Simulation summary

DFT-r2SCAN gives Zr6PdIn (I4/mmm) a minimum Zr–In interatomic distance of 3.05 Å, a minimum Zr–Pd interatomic distance of 3.05 Å and a smallest zirconium–zirconium separation d_min of 3.17 Å. DFT-r2SCAN gives HfGaAl2 (No. 139) a smallest aluminum–aluminum separation d_min of 2.75 Å and a minimum Hf–Ga interatomic distance of 2.75 Å. r2SCAN+rVV10 predicts that H3S2 (No. 1) has a minimum H–S interatomic distance of 1.35 Å. r2SCAN+rVV10 gives CdC10N2H8I2 (No. 65) a minimum H–C interatomic distance of 1.08 Å, a minimum N–C interatomic distance of 1.34 Å, a smallest carbon–carbon separation d_min of 1.38 Å, a minimum N–Cd interatomic distance of 2.35 Å and a minimum Cd–I interatomic distance of 2.99 Å. r2SCAN+rVV10 gives C9H5FN2O3 (No. 14) a minimum C–H interatomic distance of 1.08 Å, a minimum O–N interatomic distance of 1.23 Å, a minimum C–N interatomic distance of 1.31 Å, a minimum C–O interatomic distance of 1.32 Å, a minimum C–F interatomic distance of 1.35 Å and a smallest carbon–carbon separation d_min of 1.36 Å. r2SCAN+rVV10 predicts that Ba6Pt2AuBr3 (C2/m) has a minimum Ba–Pt interatomic distance of 3.11 Å, a minimum Ba–Au interatomic distance of 3.23 Å and a minimum Ba–Br interatomic distance of 3.42 Å. r2SCAN+rVV10 predicts that CsAg2I2Br (No. 11) has a minimum Ag–Br interatomic distance of 2.74 Å, a minimum Ag–I interatomic distance of 2.80 Å and a minimum Cs–Br interatomic distance of 3.60 Å. DFT-r2SCAN predicts that Na3CeV2Se6 (No. 12) has a minimum V–Se interatomic distance of 2.64 Å, a minimum Ce–Se interatomic distance of 2.86 Å and a minimum Na–Se interatomic distance of 2.87 Å. DFT-r2SCAN predicts that K2BiPaO6 (Fm-3m) has a minimum Bi–O interatomic distance of 2.11 Å, a minimum Pa–O interatomic distance of 2.15 Å and a minimum K–O interatomic distance of 3.01 Å. DFT-r2SCAN predicts that BaCa2Ag2 (No. 36) has a smallest silver–silver separation d_min of 3.03 Å, a minimum Ca–Ag interatomic distance of 3.03 Å and a minimum Ba–Ag interatomic distance of 3.63 Å. r2SCAN+rVV10 predicts that Ba3GaO (No. 221) has a minimum Ba–O interatomic distance of 2.70 Å and a minimum Ba–Ga interatomic distance of 3.82 Å. r2SCAN+U predicts that FeIF3 (No. 14) has a minimum Fe–F interatomic distance of 1.81 Å and a smallest iodine–iodine separation d_min of 2.70 Å. DFT-r2SCAN predicts that Bi2AmO4At (No. 123) has a minimum Bi–O interatomic distance of 2.25 Å, a minimum Am–O interatomic distance of 2.46 Å and a minimum Bi–At interatomic distance of 3.72 Å. DFT-r2SCAN gives Sr (No. 166) a smallest strontium–strontium separation d_min of 4.29 Å. DFT-r2SCAN gives RbRuF5 (C2/c) a minimum Ru–F interatomic distance of 1.88 Å and a minimum Rb–F interatomic distance of 2.82 Å. r2SCAN+rVV10 gives Hg3Po2Br2 (No. 199) a minimum Hg–Po interatomic distance of 2.79 Å and a minimum Hg–Br interatomic distance of 3.10 Å. DFT-r2SCAN predicts that NbCo4In (F-43m) has a smallest cobalt–cobalt separation d_min of 2.40 Å, a minimum Nb–Co interatomic distance of 2.83 Å and a minimum Co–In interatomic distance of 2.84 Å. r2SCAN+rVV10 gives CsSr2YBr8 (No. 10) a minimum Y–Br interatomic distance of 2.77 Å, a minimum Sr–Br interatomic distance of 3.00 Å and a minimum Cs–Br interatomic distance of 3.38 Å. r2SCAN+rVV10 predicts that Rb3U2NpTe6 (No. 12) has a minimum Np–Te interatomic distance of 3.18 Å, a minimum U–Te interatomic distance of 3.19 Å and a minimum Rb–Te interatomic distance of 3.63 Å. DFT-r2SCAN predicts that Y2Ir4ZnSn3 (No. 115) has a minimum Ir–Sn interatomic distance of 2.56 Å, a minimum Ir–Zn interatomic distance of 2.61 Å and a minimum Y–Ir interatomic distance of 3.25 Å. r2SCAN+rVV10 predicts that AgIn3Bi2 (No. 63) has a minimum Ag–In interatomic distance of 2.72 Å, a minimum Ag–Bi interatomic distance of 3.14 Å and a smallest indium–indium separation d_min of 3.23 Å. DFT-r2SCAN gives TaCoNi6 (No. 123) a smallest nickel–nickel separation d_min of 2.48 Å, a minimum Co–Ni interatomic distance of 2.49 Å and a minimum Ta–Ni interatomic distance of 2.53 Å. r2SCAN+U+rVV10 gives FeAlBr6 (No. 8) a minimum Al–Br interatomic distance of 2.24 Å and a minimum Fe–Br interatomic distance of 2.27 Å. DFT-r2SCAN gives Pt6Bi2As (C2/m) a minimum Pt–As interatomic distance of 2.48 Å and a minimum Pt–Bi interatomic distance of 2.95 Å.